Simulation summary

According to r2SCAN molecular dynamics, the recoil ejection of SiBr from the surface of H-terminated Si(111) (initially one H per surface Si) with 2.6 H atoms per nm² replaced by Br (COM kick to SiBr along the outward normal, E_recoil = 18.73 eV, 3 Si-Si bonds to slab, group's Si at depth 2.25 Å from topmost atom, A_cell = 1.15 nm², T = 0 K, one run) has a normal translational energy of SiBr at t = 73.88 fs of 9.03 eV, a normal translational energy of SiBr at t = 86.32 fs of 8.52 eV and a normal translational energy of SiBr at t = 99.38 fs of 8.26 eV.